First-principles data

DFT (LDA) gives LaZnPO in R-3m a ΔEf of -2.1 eV per atom.

DFT-HSE06 gives ZrLiAg in P4/nmm a bulk modulus K of 52 GPa.

r²SCAN+SOC predicts that LaScPt2Zn in I-4m2 ((001)-plane biaxial strain: -1.5%) has an electronic DOS in a window of about ±0.2 eV centered on the Fermi energy of 0.610 states/eV per atom, an E_strain of 3.789 meV per atom and an average in-plane normal stress (+ tensile, − compressive) of -2.074 GPa.

DFT (LDA) gives Ag2ZrCl6 in R-3 a CBM effective mass of 1.35 mₑ.

r²SCAN+rVV10 gives Al5C3N in P63mc ((0001)-plane biaxial strain: -1%) a theoretical Eg^dir of 1.907 eV.

PET-OMAD-S (machine-learned potential) gives Mg3Ca in Pm-3m an isotropic aggregate VP of 5.384 km s⁻¹, a S-wave velocity of the polycrystalline material of 3.062 km s⁻¹ and a θD from elastic constants of 340.3 K.

DFT-HSE06 gives Y2ZnIn3 in Cm (remark: doubtful: it includes the strain energy of another functional's geometry) a ΔEf of -0.5 eV per atom.

DFT-r2SCAN gives Al2NP in Pmc21 ((010)-plane biaxial strain: -2%) a lattice constant a of 3.398 Å, a lattice parameter b of 6.132 Å, a c lattice constant of 5.505 Å, a theoretical density of 2.865 g/cm3, a nearest-neighbor distance averaged over all atoms of 2.008 Å and a minimum first-shell coordination distance d_min of Al of 1.896 Å.